{"compound": "FePt2Au", "space_group": "R-3m", "system": "(11-20) surface, 6.9 Å film", "method": "HSE12s", "density of states within about 0.2 eV of the Fermi energy [states/eV per atom]": 0.307, "DOS spin polarization near EF [%]": -0.96, "largest local magnetic moment (spin contribution) [μ_B]": 3.581}
{"compound": "Rh₄Ni", "space_group": "I4/m", "method": "HSE06", "density of states within about 0.2 eV of the Fermi energy [states/eV per atom]": 1.040}
{"compound": "Zn4Al", "space_group": "R-3m", "method": "r2SCAN", "density of states within about 0.2 eV of the Fermi energy [states/eV per atom]": 0.269}
{"compound": "W₄Rh₅Zn", "space_group": "P4/mmm", "system": "(110) face, 3.9 Å thick film", "method": "PBEsol", "density of states within about 0.2 eV of the Fermi energy [states/eV per atom]": 0.884}
{"compound": "GdNi₄As₂", "space_group": "P4₂/mnm", "system": "(100) face, 7.2 Å thick film", "method": "PBEsol", "density of states within about 0.2 eV of the Fermi energy [states/eV per atom]": 1.090, "DOS spin polarization near EF [%]": -4.97, "largest local magnetic moment (spin contribution) [μ_B]": 6.984}
{"compound": "AuAsTe", "space_group": "C2/m", "system": "(100) face, 17.7 Å thick film", "method": "PBEsol", "remark": "doubtful", "density of states within about 0.2 eV of the Fermi energy [states/eV per atom]": 0.364}
{"compound": "Ta3WMo", "space_group": "C2/m", "system": "(010) surface, 6.8 Å film", "method": "r2SCAN", "density of states within about 0.2 eV of the Fermi energy [states/eV per atom]": 0.891}
{"compound": "Sc3Zn4Si2", "space_group": "P-62m", "method": "LDA", "density of states within about 0.2 eV of the Fermi energy [states/eV per atom]": 0.370}
{"compound": "Y3Co", "space_group": "Pnma", "system": "(100) surface, 6.9 Å film", "method": "PBEsol", "density of states within about 0.2 eV of the Fermi energy [states/eV per atom]": 0.960}
{"compound": "ScVB4", "system": "(11-20) film, about 8 Å thick", "method": "r2SCAN", "density of states within about 0.2 eV of the Fermi energy [states/eV per atom]": 0.319}
{"compound": "Mg₈Ag₂In", "space_group": "Imm2", "system": "(010) face, 14.2 Å thick film", "method": "r2SCAN+D3(BJ)", "remark": "doubtful", "density of states within about 0.2 eV of the Fermi energy [states/eV per atom]": 0.418}
{"compound": "Sc3AuAl2", "space_group": "P4/mmm", "system": "(110) surface, 7.2 Å film", "method": "r2SCAN+SOC", "density of states within about 0.2 eV of the Fermi energy [states/eV per atom]": 0.860}
{"compound": "Sc₂TiZn₆", "space_group": "P6/mmm", "system": "(101̄0) face, 12.8 Å thick film", "method": "r2SCAN", "density of states within about 0.2 eV of the Fermi energy [states/eV per atom]": 0.598, "DOS spin polarization near EF [%]": 1.72, "largest local magnetic moment (spin contribution) [μ_B]": 1.026}
{"compound": "Pt5Ni4Cu", "space_group": "P4/mmm", "method": "HSE06", "density of states within about 0.2 eV of the Fermi energy [states/eV per atom]": 0.347, "DOS spin polarization near EF [%]": -33.61, "largest local magnetic moment (spin contribution) [μ_B]": 1.288}
{"compound": "PdSe", "space_group": "R3m", "system": "(112̄0) face, 5.3 Å thick film", "method": "rMS-RPBEl", "density of states within about 0.2 eV of the Fermi energy [states/eV per atom]": 0.564}
{"compound": "CoNi₂Sn₄", "space_group": "C2/m", "method": "mBEEF", "density of states within about 0.2 eV of the Fermi energy [states/eV per atom]": 0.509}
{"compound": "YRuSn₂", "system": "(001)-oriented slab, thickness ≈ 11 Å, indices referred to the ordered cell, Ga substituted for the outermost Sn", "method": "r2SCAN", "density of states within about 0.2 eV of the Fermi energy [states/eV per atom]": 0.596}
{"compound": "Zr₈N₃O₂", "space_group": "C2/m", "system": "(110) face, 16.5 Å thick film", "method": "HSE06", "density of states within about 0.2 eV of the Fermi energy [states/eV per atom]": 0.360}
{"compound": "Ti₆Al₂O", "system": "(0001)-oriented slab, thickness ≈ 9 Å, indices referred to the ordered cell, Hf substituted for the outermost Ti", "method": "LDA", "density of states within about 0.2 eV of the Fermi energy [states/eV per atom]": 1.117}
{"compound": "ordered MnCoSi₀.₅Ge₀.₅", "space_group": "P6̄m2", "system": "(112̄0) face, 6.0 Å thick film", "method": "PBEsol", "density of states within about 0.2 eV of the Fermi energy [states/eV per atom]": 0.945, "DOS spin polarization near EF [%]": -10.21, "largest local magnetic moment (spin contribution) [μ_B]": 2.655}
{"compound": "DyAu₂Al₂", "space_group": "P4/nmm", "system": "(100) face, 4.3 Å thick film", "method": "PBEsol", "density of states within about 0.2 eV of the Fermi energy [states/eV per atom]": 1.955, "DOS spin polarization near EF [%]": -67.47, "largest local magnetic moment (spin contribution) [μ_B]": 4.546}
{"compound": "Y₃RhPd₂Sn₃", "space_group": "P6̄2m", "system": "(101̄0) face, 19.5 Å thick film", "method": "r2SCAN+SOC", "density of states within about 0.2 eV of the Fermi energy [states/eV per atom]": 0.479}
{"compound": "Ag₂Cu₂In", "space_group": "R3̄m", "system": "(101̄1) face, 10.0 Å thick film", "method": "HSE06", "density of states within about 0.2 eV of the Fermi energy [states/eV per atom]": 0.242}
{"compound": "LaPb", "space_group": "I4₁/amd", "system": "(001) face, 22.1 Å thick film", "method": "HSE06", "density of states within about 0.2 eV of the Fermi energy [states/eV per atom]": 0.437}